Simulation summary

## Au₁₂Zn₃Cu (space group Im-3m), -1.2% (001) biaxial strain
PBEsol results
calculated electronic band gap: 0.00 eV